{"compound": "trigonal divanadium nitride", "space_group": "P-31m", "system": "Ca solute, rich limits from the elemental reference phases or the onset of spontaneous vacancy formation, neglecting secondary compound phases", "method": "PBEsol on r2SCAN geometries", "remark": "the same calculation in r2SCAN missed its lab check", "activation energy for V-vacancy-mediated diffusion at equilibrium under V-rich conditions, referenced to the most stable site [eV]": 5.23, "activation energy for V-vacancy-mediated diffusion at equilibrium under N-rich conditions, referenced to the most stable site [eV]": 3.55}
{"compound": "bare (010) face of beta-Ga2O3", "system": "N atom (bonded to 2 C and Hf, and to Ga of the surface; N-C 1.47 to 1.48 Å, N-Hf 2.52 Å, N-surface Ga 1.94 Å; one of 2 alike) of intact adsorbed Hf(NMe2)4, adsorption density 0.73 nm⁻²", "method": "HSE06 ΔSCF on r2SCAN+rVV10 geometries", "remark": "not checked against measurements; the surface is metastable, as it has a lower form; partly dissociated, with a bond stretched by over 18%; a bond of the surface opens", "core-level shift (CLS) of N 1s referenced to the N atom with 2 C and one Hf as nearest neighbors in an isolated Hf(NMe2)4 molecule [eV]": 1.49}
{"compound": "substrate-free film of 6 cation layers cut parallel to (0001) from a wurtzite-type ZnO crystal (P63mc)", "system": "2×2 slab, F⁻ on the positive side and H⁺ on the negative side, each at a coverage of 1 per 36 Å²", "method": "r2SCAN+rVV10", "remark": "not checked against measurements; unsure, as the film's gap is nearly or fully closed in r2SCAN+rVV10; rough", "energy of an S = 1 state with respect to the S = 0 state [eV]": 2.0}
{"compound": "CoSi2", "space_group": "Fm-3m", "system": "added Ir atom, having taken the site of one Co, which it pushed off", "method": "RPBE + defect scattering theory", "remark": "not checked against measurements; less reliable, as a host atom has left its site", "residual resistivity per atomic percent in the dilute limit [μΩ cm per at.%]": 8.73}
{"compound": "bare m-HfO2(001) surface", "system": "surface Hf atom (bonded to 6 O; 0.9 Å below the adsorbate-free surface's top heavy atom) beside intact adsorbed hexafluorobutadiene, adsorption density 0.95 nm⁻²", "method": "HSE06 ΔSCF on r2SCAN+rVV10 geometries", "remark": "its lab check passed, but had no case like this; the surface is metastable, as it has a lower form; its calibration, in a metal, may not carry over; at best metastable, as a reacted form is lower; a bond of the surface opens; less sure for a transition metal in a compound", "Hf 4f7/2 binding energy (referenced to the vacuum level of the adsorbate-free surface, calibrated to one measured line) [eV]": 22.14}
{"compound": "SiHCl3 adsorbed on fluorinated rutile TiO2(110), with 5.2 terminal F and 5.2 bridging F per nm²", "system": "coverage 0.87 per nm², intact", "method": "HSE06-D3//r2SCAN+rVV10", "remark": "not checked against measurements; depends on the slab's thickness; the surface is metastable, as it has a lower form; at best metastable, as a reacted form is lower in r2SCAN+rVV10", "energy of adsorption, negative when adsorption is favorable [eV]": -0.51}
{"compound": "2-atom Sb cluster on the clean buckled-dimer Si(100)-p(2×2) surface", "system": "lowest-energy isomer identified, without surface reaction", "method": "rev-vdW-DF2", "remark": "the same calculation in r2SCAN+rVV10 missed its lab check; the intact adatom is only metastable", "average adatom–adatom binding energy per atom of the cluster, isolated-adatom reference (positive = attractive) [eV]": 0.76, "detachment energy of one atom to an isolated adatom [eV]": 1.51}
{"compound": "stepped Pt(100) surface with a single Al adatom at a close-packed step", "method": "transition-state theory on PBEsol with r2SCAN+rVV10's prefactor", "remark": "the same calculation in r2SCAN+rVV10 missed its lab check on barriers", "hopping rate per path along the step edge, at its foot, at 25 °C [s⁻¹]": 0.41, "hopping rate per path along the step edge, at its foot, at 100 °C [s⁻¹]": 190, "hopping rate per path along the step edge, at its foot, at 250 °C [s⁻¹]": 200000, "hopping rate per path along the step edge, at its foot, at 400 °C [s⁻¹]": 9.7e+06}
{"compound": "Si–N bond cleavage by aqueous H2F3⁻ in the silicon nitride cluster model Si(OH)F2-NHSiH3", "system": "explicit solvation by 3 further H2O, 1 mol dm⁻³ etchant, by an associative mechanism", "method": "LC-ωPBE-D3(BJ)/SMD//B3LYP-D4", "remark": "this method missed its lab check; the change with temperature is unreliable; ωB97M-V's Si-N barriers are far below those from measured etch rates", "per-bond log10 TST rate (rate in s⁻¹) for 1 M etchant at T = 80 °C": 6.1}
{"compound": "SiF4 adsorbed on a freestanding MoS2 monolayer with one S vacancy per 16 top-layer S sites", "system": "undissociated, 0.72 molecules/nm²", "method": "r2SCAN+rVV10", "remark": "not checked against measurements", "energy of adsorption, negative when adsorption is favorable [eV]": -0.27}
{"compound": "alpha-quartz germanium dioxide", "space_group": "P3_121", "system": "Ru_i, most stable configuration on the diffusion path", "method": "r²SCAN", "remark": "not checked against measurements", "relaxation volume of the defect with charge +1, electron chemical potential at the VBM [Å³]": 12.3, "relaxation volume ΔV_rel of the +1 charge state, Fermi energy at the conduction band edge [Å³]": 19.0}
{"compound": "monoclinic zirconia", "system": "N_O, O sublattice position coordinated by 3 Zr atoms, mean separation 2.09 Å, total spin magnetization 1 μB (charge state +2), 0 μB (charge state +1), metastable state of the +1 defect", "method": "HISS", "remark": "it has rearranged away from the named sites; one charge is never the lowest (negative U); the host also self-traps holes; such values missed their lab check", "emission FWHM at 0 K for hole capture in charge state +1 [eV]": 0.62}
{"compound": "N occupying the oxygen site in amorphous 1:1:4 In-Ga-Zn oxide", "system": "original O-site coordination: Ga, Zn and In at 1.83, 1.98 and 2.05 Å, respectively", "method": "HSE", "remark": "a learned potential made the glass; not checked against measurements, and a related check on crystals missed; the RPA puts such levels lower in energy; one site in one model; includes a lasting rearrangement of the glass", "(1-/1+) charge transition level below the CBM [eV]": 0.30}
{"compound": "CuAu-I ordered In0.5Ga0.5As", "space_group": "P-4m2", "system": "Sn_In-V_In associate, (001) layers occupied alternately by In and Ga (in practice a mostly random solid solution), charge q = -2", "method": "r²SCAN", "remark": "such values missed their lab check, which had only other elements; one k-point can split like atoms by about 0.3 eV", "initial-state E_B(defective) − E_B(pristine) for Ga 2p, averaged over 2 atoms 3.5 Å from the defect center [eV]": -0.45, "initial-state E_B(defective) − E_B(pristine) for Ga 2p, averaged over 2 atoms 3.6 Å from the defect center [eV]": -0.47, "initial-state E_B(defective) − E_B(pristine) for In 3d, averaged over 2 atoms 4.5 Å from the defect center [eV]": -0.52, "initial-state E_B(defective) − E_B(pristine) for Ga 2p, averaged over 4 atoms 5.3 Å from the defect center [eV]": -0.58, "In 3d XPS binding energy shift from the pristine host (initial-state approximation, one atom 6.0 Å away from the defect center) [eV]": -0.49}
{"compound": "excess Be atom in non-crystalline Ni55W45", "system": "inserted into the largest voids, then relaxed, average over sites", "method": "r²SCAN", "remark": "a learned potential made the glass", "μ(Be) at the saddle point, lowest-barrier hop [μ_B]": 0, "minimum Be–neighbour separation at the saddle point of the most facile hop [angstrom]": 2.04}
{"compound": "amorphous SiO2 with 4.1 OH per nm²", "system": "band of the scissor of CH2 bonded to C and N (mixed with the antisymmetric deformation of CH3 bonded to C; antisymmetric deformation of CH3 bonded to N; one mode per cell) at the reacting site before the step (O)2Hf(NEtMe)2* + H2O → (O)2Hf(NEtMe)(OH)* + HNEtMe (earlier: Hf(NEtMe)4 binds at O-H and loses NEtMe as HNEtMe, then the grafted group loses NEtMe as HNEtMe to another O-H), 1.5 nm² cell", "method": "r2SCAN+rVV10", "remark": "one small patch, and a learned potential made the glass", "weight of the assigned motion in the band [%]": 49}
{"compound": "Si-N bond breaking by HF (aqueous, SiO_xN_y cluster model Si(OSiH3)2(OH)-NHSiH3)", "system": "explicit solvation by 3 further H2O, 1 mol dm⁻³ etchant, by an associative mechanism", "method": "r2SCAN-D4/SMD//B3LYP-D4", "remark": "this method missed its lab check", "ΔG(separated reactants → reactant complex) at 25 °C [kJ/mol]": 13.9}
{"compound": "bare Ru(0001)", "system": "band of the rock of CH3 bonded to O (2 modes per cell) at the reacting site before the step OMe* → O* + CH3* (earlier: OMe is adsorbed alone), 1.0 nm² cell", "method": "r2SCAN+rVV10", "remark": "not checked against measurements", "infrared intensity per cell for polarization perpendicular to the surface [km/mol]": 0.0}
{"compound": "bixbyite In2O3", "space_group": "Ia-3", "system": "Ga on In's site next to Mo on In's site, charge +1, spin 1, on the In site with 6 O at a mean 2.18 Å and the In site with 6 O at a mean 2.19 Å, about C1 symmetry, nucleus: In with 6 O at 2.16 to 2.27 Å, 3.38 Å from the atom with the most spin", "method": "r2SCAN on HSE06 geometries", "remark": "the isotropic part lacks core polarization", "¹¹⁵In isotropic hyperfine constant [MHz]": 155, "anisotropic ¹¹⁵In hyperfine interaction constant b (A∥ = a + 2b) [MHz]": 1.66}
{"compound": "bare molybdenum (110) substrate", "system": "band of the symmetric Mo-C stretch of CH2 bonded to three Mo (mixed with the rock of CH2 bonded to three Mo; 2 modes per cell) at the reacting site after the step Me* → CH2* + H* (earlier: Me is adsorbed alone), 1.1 nm² supercell", "method": "r2SCAN+rVV10", "remark": "not checked against measurements; the product may have lower forms", "infrared intensity per cell for polarization perpendicular to the surface [km/mol]": 1.1}
{"compound": "layered hexagonal phase of Zn0.67Mg0.33O with indium on 12.5% of the cation sites and a compensating cation-vacancy concentration of 6.25% of those sites, constrained to stay flat", "system": "zero stress, one Zn23Mg16In6O48 special quasirandom structure (SQS)", "method": "GGA-PBEsol", "remark": "the same calculation in HSE06 missed its lab check", "calculated VBM–CBM gap (counting any defect levels) [eV]": 1.10}
{"compound": "trigonal diniobium nitride", "space_group": "P-31m", "system": "vacancy-assisted titanium migration, Nb-site species + V_Nb pair, chemical-potential range cut off by elemental precipitation or spontaneous vacancies, stability against other compounds not imposed", "method": "r²SCAN", "remark": "this method missed its lab check; diffusion in real samples may be far faster", "activation energy of diffusion with equilibrium vacancies, Nb-rich [eV]": 6.06, "activation energy of diffusion with equilibrium vacancies, N-rich [eV]": 4.48}
{"compound": "amorphous In-Ga-Zn-O (In:Ga:Zn = 10:1:1)", "system": "O atom (bonded to 4 In; 3.37 Å from the defect) at an O vacancy holding two H (charge +2; as one H on metal and a hydroxyl; the missing O was bonded to 3 In and 1 Ga; nearest metals Ga at 1.8 Å, In at 2.2 Å, In at 2.5 Å, In at 2.8 Å and In at 3.6 Å)", "method": "HSE06 on r2SCAN geometries", "remark": "such values missed their lab check; a learned potential made the glass; includes a lasting rearrangement of the glass", "¹⁷O quadrupole coupling constant (C_Q) [MHz]": 0.53}
{"compound": "amorphous InGaZnO4 with 6.9 OH per nm²", "system": "reaction O-H* + Sn(OMe)4 → O-Sn(OMe)3* + MeOH (first ligand exchange), 1.16 nm² cell", "method": "rev-vdW-DF2//r2SCAN+rVV10", "remark": "not checked against measurements; one patch of a glass that a learned potential made", "reactant adsorption energy (negative if bound) [eV]": -2.59, "ΔE from infinitely separated reactants to infinitely separated products [eV]": -1.54, "reaction energy at the best site found, after byproduct desorption and relative to the separated reactants [eV]": -1.77, "pre-desorption reaction energy E_rxn (vs. separated reactants) [eV]": -2.38, "E_des of the gas-phase product [eV]": 0.84}